{"formula": "Ga-Zn-O in the amorphous phase (Ga:Zn at. ratio 5:1)", "case": "Ga atom (bonded to 4 O; 3.01 Å from the defect) at an O vacancy (charge 0; the missing O was bonded to 2 Ga and 1 Zn; nearest metals Ga at 1.6 Å, Ga at 1.7 Å, Zn at 2.6 Å, Ga at 3.0 Å and Ga at 3.3 Å)", "xc": "r2SCAN", "remark": "such values missed their lab check; a learned potential made the glass", "quadrupole coupling C_Q of ⁷¹Ga [MHz]": 13.1, "field-gradient asymmetry η": 0.43}